| Compound | Symmetry | System | Theory | Remark | Result |
|---|---|---|---|---|---|
| BaIrF6 (barium hexafluoroiridate(IV)) | No. 166 | biaxial ε∥ = +0.75%, (11-20) plane | SevenNet-l3i5 (machine-learned potential) | - | lowest optical phonon at the zone centre (negative if imaginary) 16.36 cm⁻¹ |
| Y3LuB4 | Cm | - | DFT-PBEsol | - | density of states within about 0.2 eV of the Fermi level 0.640 states/eV per atom |
| In7NAs6 | No. 160 | - | DFT-r2SCAN | - | volume 26.6 Å³ per atom |
| GaBAl4N6 | No. 8 | - | r2SCAN+D3(BJ)-ATM | - | volume 9.7 Å³ per atom |
| SrBa3I4Br4 | No. 6 | - | DFT-r2SCAN | - | mean electron effective mass 0.53 electron masses |
| ZrCoAs | F-43m | - | TASK | - | hole mass (harmonic mean over directions) 1.097 m_e |
| NbO (niobium monoxide) | No. 221 | +1% strain along the [111] axis, no transverse cell relaxation | DFT-HSE06 | - | lowest optical phonon at the zone centre (negative if imaginary) 133.9 cm⁻¹ |
| InPt5 | No. 189 | biaxial ε∥ = +0.8%, (0001) plane | DFT-HSE06 | without LO-TO splitting | highest zone-center phonon frequency 177 cm⁻¹ |
| Ta2WSnTe8 | P3m1 | - | rVV10 | - | formation energy -0.07 eV per atom |
| CuAuPd | No. 107 | - | DFT-r2SCAN | - | density of states within about 0.2 eV of the Fermi level 0.313 states/eV per atom; mean Fermi velocity 8.403 10⁵ m/s; Drude plasma energy (mean over directions) 6.691 eV; Drude plasma energy (in the basal plane) 6.650 eV; Drude plasma energy (along c) 6.774 eV; resistivity times mean free path, ρλ (mean over directions) 10.46 10⁻¹⁶ Ω m² |
| YAgS2 | No. 141 | - | DFT-PBEsol | - | volume 20.9 Å³ per atom |
| GaAl2Ag3Sc3Li3 | No. 44 | biaxial ε∥ = -0.5%, (001) plane | DFT-r2SCAN | - | lattice constant a 4.532 Å; lattice constant b 13.60 Å; lattice constant c 6.478 Å; density 5.016 g/cm³; mean distance to the nearest neighbour 2.766 Å; shortest distance from Ga to its first shell of neighbours 2.763 Å |
| GaBAsSb | No. 9 | - | DFT-r2SCAN | - | volume 20.2 Å³ per atom |
| AlNiCrTi | No. 216 | - | PET-OMat-S (machine-learned potential) | without LO-TO splitting | highest zone-center phonon frequency 316 cm⁻¹ |
| Au2As | No. 225 | - | DFT-r2SCAN | - | lowest optical phonon at the zone centre (negative if imaginary) 70.14 cm⁻¹ |
| Sn2Ag4Se3STe2 | No. 1 | - | DFT-PBEsol | - | formation energy -0.15 eV per atom |
| Ca4AsP11 | P1 | - | PET-OMat-S (machine-learned potential) | - | formation energy -0.56 eV per atom |
| PdMoTi2 | No. 225 | - | DFT-PBEsol | - | elastic constant C44 71.42 GPa; Poisson's ratio (Hill average) 0.311; longitudinal speed of sound in a polycrystal 6.011 km/s; transverse speed of sound in a polycrystal 3.145 km/s; elastic Debye temperature 424.8 K |
| PdNi3V2 | No. 25 | - | DFT-r2SCAN | - | density of states within about 0.4 eV of the Fermi level 0.818 states/eV per atom; highest zone-centre vibration of the computed cell 278.8 cm⁻¹ |
| IrIn | Pm-3m | - | DFT-r2SCAN | - | density of states within about 0.4 eV of the Fermi level 0.508 states/eV per atom; highest zone-centre vibration of the computed cell 197.0 cm⁻¹ |
| Ga3NiSr | No. 107 | - | DFT-PBEsol | - | volume 18.7 Å³ per atom |
| RhNi4Al5 | P4/mmm | - | DFT (LDA) | doubtful: it includes the strain energy of another functional's geometry | formation energy -0.77 eV per atom |
| Al2InPAs2 | No. 119 | [110] axis strained uniaxially by -1% | DFT (LDA) | - | volume 23.0 Å³ per atom |
| Li2CsP | No. 166 | - | DD-r2SCANH | - | calculated band gap 1.73 eV |
| Nb2ScLuO8 | No. 8 | - | MACE-MPA-0 (machine-learned potential) | - | lowest optical phonon at the zone centre (negative if imaginary) 72.89 cm⁻¹ |
| LiZrRuBi | F-43m | - | DFT (LDA) | - | calculated smallest direct gap 1.388 eV |
| SnCu2SiO6 | No. 25 | sheared by +2.25% between the [100] and [010] axes | DFT-r2SCAN | not the ground state; doubtful: it relaxed to a cell whose proportions differ from the given one's by over 8% | largest spin moment on one atom 0.705 μB; energy relative to the unstrained cell 0.414 meV/atom; shear stress 0.487 GPa |
| Zr3Si | I4/mmm | - | r2SCAN+rVV10 | - | density of states within about 0.2 eV of the Fermi level 0.865 states/eV per atom; mean Fermi velocity 3.418 10⁵ m/s |
| In4NSb3 | No. 38 | - | DFT (LDA) | - | density of states within about 0.2 eV of the Fermi level 0.316 states/eV per atom |
| ZnCsI3 | No. 36 | - | WC | doubtful: it includes the strain energy of another functional's geometry | formation energy -1.16 eV per atom |
| InGa3P3As | P3m1 | - | DFT-HSE06 | - | formation energy -0.42 eV per atom |
| Pd6TaMg | No. 123 | - | EAM (force field) | - | lowest optical phonon at the zone centre (negative if imaginary) 83.10 cm⁻¹ |